Simulation summary

1. TiW2C2 [Immm]: GGA-PBEsol longitudinal wave velocity of the polycrystalline aggregate 6.161 km s⁻¹, transverse wave speed c_T in a polycrystalline solid 3.525 km s⁻¹, Debye temperature derived from elastic moduli 515.9 K
2. VMo2 [C2/m]: GGA-PBEsol formation energy per atom -0.1 eV atom⁻¹
3. TaAlPt4 [F-43m]: HISS computed band gap 0.0 eV
4. InB4PSbAs3 [P1]: PET-OMAD-S (machine-learned potential) VRH shear modulus G 76.69 GPa, Young's modulus (Voigt–Reuss–Hill average) 186.3 GPa, maximum zone-centre phonon frequency ω_max of the modelled cell 660.7 1/cm, E_mix (ref. InB4PSb4 and InB4PAs4, both I-4) 17.03 meV per atom, Poisson's ratio (Voigt–Reuss–Hill average) 0.215, Vickers hardness (empirical model) 11.58 GPa
5. Heusler TiFe2Ge: MS-PBEl formation energy per atom -0.6 eV atom⁻¹
6. TiMo3Si2C6 [P3m1], +0.75% uniaxial strain along [0001]: r²SCAN average volume per atom 12 A^3/atom
7. La2ZnNiO6 [R-3], using the La2ZnPtO6 cell parameters: DD-r2SCANH computed band gap 2.2 eV
8. K2CoF2Br2 [C2/m], +1% biaxial strain parallel to (001): HSE min. optical phonon freq. at Γ (imag. as negative) 61.53 1/cm
9. AsOF [Pna2_1], uniaxially strained by +2% along [001]: rVV10 (remark: doubtful: it relaxed to a cell whose proportions differ from the given one's by over 8%) average volume per atom 17 A^3/atom
10. Hg2Ge2Sb3As [C2]: r²SCAN (remark: without LO-TO splitting) top zone-centre optical mode 236 1/cm
11. Sn6SiO8 [F-43m], +1.12% [110]/[001] shear strain: GGA-PBEsol (remark: doubtful: the cells may differ in a second way, such as a distortion that only some of them made, so their differences needn't come from the stated change) mean long-wavelength refractive index 2.391
12. LaYCu2O6 [R32]: r²SCAN maximum zone-centre phonon frequency ω_max of the modelled cell 602.5 1/cm
13. Sc4PSe3 [Pm-3m]: HSE03 computed band gap 0.0 eV
14. CrCo3 [Pm-3m]: PET-OMat-S (machine-learned potential) average volume per atom 11 A^3/atom
15. Ba2NiZnAs2 [P-6m2]: PET-OMat-S (machine-learned potential) formation energy per atom -0.7 eV atom⁻¹
16. Mg2Pb3S3Se2 [R-3m], -2% biaxial strain parallel to (10-10): GGA-PBEsol average volume per atom 23 A^3/atom
17. GeSnS3Te [P3m1], -1.5% biaxial strain parallel to (0001): r2SCAN+D3(BJ) (remark: without LO-TO splitting) top zone-centre optical mode 364 1/cm
18. ScPt2Cu [I4/mmm]: GGA-PBEsol Debye temperature derived from elastic moduli 317.6 K
19. HfSTe [R-3m]: rVV10 formation energy per atom -1.2 eV atom⁻¹
20. Ta4Te5Se3 [Cm]: SOGGA (remark: doubtful: it includes the strain energy of another functional's geometry) E_mix (ref. TaSe2 and TaTe2, both P-3m1) 5.079 meV per atom
21. TiPtSi [F-43m], biaxially strained by +1% in the (001) plane, cell otherwise fixed: GW (G₀W₀@r2SCAN) computed minimum vertical band gap 2.276 eV
22. Mg2Zn3Se5 [I4/mmm]: MACE-MPA-0 (machine-learned potential) formation energy per atom -0.7 eV atom⁻¹
23. Ba3CdSn2O8 [Pm]: r2SCAN+D3(BJ) (remark: doubtful: it includes the strain energy of another functional's geometry) E_mix (ref. Ba2SnO4 and Cd2SnO4, both Pbam) 20.70 meV per atom
24. GaB3N3P [R3m]: GFN1-xTB (tight binding) m_e* 1.07 m_0